DFT results

At the PBE0-D3(BJ) level, the gas-phase reaction SiHMe3 + H2O → SiMe3(OH) + H2 shows a reaction enthalpy at 298 K of -83.0 kJ/mol and a reaction entropy at 298 K and 1 bar of -19 J/(mol K).
According to rev-vdW-DF2, Ru(10-15) with adsorbed CHC has a net Bader charge on the adsorbate of -0.76 e, a work function change on adsorption (one adsorbate per 1.35 nm²) of -0.08 eV and a highest harmonic wavenumber of the adsorbate of 2952 cm-1.
According to rev-vdW-DF2, an atomic chlorine overlayer on the silicon-terminated (210) face of HfSi (unit cell with b < c < a) (surface cell area 1.07 nm²) (remark: not checked against measurements; at best metastable in rev-vdW-DF2) has a mean formation energy per adsorbate (11.2 per nm², against Cl2(g)) of -1.82 eV and a mean formation energy per adsorbate (12.2 per nm², against Cl2(g)) of -1.69 eV.
According to ωB97M-V/SMD//B3LYP-D4 with 12 explicit outer waters and a learned potential's vibrations, the aqueous conversion of [Pb(C6H4O2)(H2O)2] (seesaw, singlet, ligand bound by 2 phenolic O) to [Pb(C6H4O2)(H2O)3] (square pyramidal, singlet, ligand bound by 2 phenolic O) (balanced by liquid water; ligand, in any protonation state: catecholate) (remark: not checked against measurements; unsure by about 10 kJ/mol) has a standard Gibbs energy change at 25 °C of 8.0 kJ/mol.
According to r²SCAN+rVV10, a substrate-free (-201) film of beta-Ga<sub>2</sub>O<sub>3</sub> (C2/m) made up of 6 cationic layers (indexed on a 12.2 × 3.0 × 5.8 Å cell, 2×1 cell, with 2 × (O replaced by NH) on each face per 45 Å² cell) (remark: not checked against measurements) has a surface energy (mean of both faces, relative to the crystal and free NH3 and H2O at 0 K) of 1.6 J/m², an energy relative to the bulk β (C2/m) phase and free NH3 and H2O at 0 K of 375.5 meV per cation and an energy change from the bare film (per O replaced by NH, taking up NH3 and giving off H2O, negative if favorable) of 0.446 eV.
According to r²SCAN with a full core hole, an O atom (neighbours Ga at 1.86 Å (which has 4 O), Zn at 1.99 Å (4 O), In at 2.13 Å (5 O); 1.7 Å from the defect) at an O vacancy (charge +2; the missing O was bonded to 1 In, 1 Ga and 1 Zn; nearest metals Zn at 2.0 Å, In at 2.3 Å, Ga at 2.9 Å, Zn at 3.2 Å and Ga at 3.3 Å) in reduced-density amorphous InGaZnO<sub>4</sub> (ρ = 4.75 g cm⁻³) (broadening width 1 eV, energies corrected to reproduce the experimental peak in ZnO) (remark: not checked against measurements; a learned potential made the glass) has a peak cross-section of the O K-edge absorption (1st of 3 peaks) of 1.04 Mb, a peak cross-section of the O K-edge absorption (2nd of 3 peaks) of 0.47 Mb and a peak cross-section of the O K-edge absorption (3rd of 3 peaks) of 0.45 Mb.
At the rev-vdW-DF2//r²SCAN+rVV10 level, the reaction EtSH → SEt* + H* (by S-H scission; EtSH = ethanethiol) on bare Mo(110) (1.12 nm² cell) (remark: r2SCAN+rVV10 missed its lab check on barriers) shows an activation barrier (from the adsorbed state) of 0.16 eV and a transition-state energy (relative to the separated reactants) of -1.57 eV.
At the ωB97M-V/SMD//B3LYP-D4 level, the second intermediate in the aqueous oxidation of the Si-Ge bond of Si(GeH3)2(OH)-GeH3 (a cluster model of SiGe) by H2O2 (3 further explicit waters, etchant at 1 mol/L, multistep oxidation; at this point: adduct) shows a Si-Ge Wiberg bond order (bond to the leaving group) of 0.77, an intrinsic atomic orbital charge on the central Si of 0.75 e and an intrinsic atomic orbital charge on the leaving Ge of 0.08 e.
At the RPBE level, B2 IrLu [Pm-3m] shows a lattice constant a of 3.387 Å. In the lab, it shows a = 3.33 Å (CsCl type).
According to r²SCAN + T-matrix and Boltzmann transport, a Ru dopant on a Si site in 3C-SiC [F-43m] (N<sub>defect</sub> = 1E+20 cm-3, zero defect charge) (remark: this method missed its lab check; may not be converged in the phonon mesh) has a lattice thermal conductivity at 300 K (free paths limited by boundaries to 20 nm) of 30.8 W/(m K), a lattice thermal conductivity at 300 K (free paths limited by boundaries to 100 nm) of 68.7 W/(m K) and a lattice thermal conductivity at 300 K (free paths limited by boundaries to 1000 nm) of 112 W/(m K).
At the PBEsol level, TiO<sub>2</sub> (rutile) (C2 phase, (111) thin film with +1% in-plane biaxial strain, axes as in undistorted rutile, a ≤ b) (remark: not checked against measurements; undoped rutile TiO2 comes out much too soft) shows a mean polar displacement of Ti along a of 0.000 Å, a mean polar displacement of Ti along b of 0.000 Å, a mean polar displacement of Ti along c of 0.000 Å and an ionic polarization from formal charges of 0.1 μC/cm².
At the CCSD(T)//PBE0-D3(BJ) level, the gas-phase reaction WCl5(NH3) → WCl5 + NH3 (remark: spin-orbit coupling is treated only roughly) shows a bond dissociation enthalpy at 298 K of 113.4 kJ/mol.